TASK run on O vacancy with added S near the amorphous Al2O3/amorphous InGa3Zn2O8 interface, in the amorphous InGa3Zn2O8, 0.3 Å away from interface 1 (remark: one site in one model; one charge is only metastable; the glass itself may hold the carrier; includes a wider rearrangement of the stack; an unsure charge correction; the same calculation in HSE06 missed its lab check) finished: (+3/+2) charge transition level above the VBM of amorphous InGa3Zn2O8 = -0.12 eV
HISS run on O vacancy near the amorphous HfO2/amorphous InGa3Zn2O8 interface, at a depth of 4.4 Å in amorphous HfO2 from interface 1, 3-fold coordinated by Hf (remark: one site in one model; one charge is only metastable; the defect moves or rebonds away from this site; a lower structure may be missing; the same calculation in HSE06 missed its lab check) finished: (+2/+1) charge transition level above the VBM of amorphous InGa3Zn2O8 = 6.39 eV, (+2/0) charge transition level above the VBM of amorphous InGa3Zn2O8 = 5.83 eV